Simulation summary

Formula, Space group, Functional, E_f [eV/atom]
orthorhombic Ba4SbCl5, Pmn21, DFT (r2SCAN), -2.5
Ti4AlN2, Cmcm, DFT (r2SCAN), -1.3
tetragonal Hf3Se2, I4/mmm, r2SCAN+D4, -1.1
monoclinic Ga3RhY3, C2/m, DFT (r2SCAN), -0.8
orthorhombic LuPrO3, Pnma, DFT (r2SCAN), -3.7
rhombohedral VSc3O6, R-3, DFT (r2SCAN), -3.6
tetragonal Ga6ZnCa, P4/mmm, DFT (r2SCAN), -0.3
MgNi27Si26, Pm-3m, DFT (r2SCAN), -0.3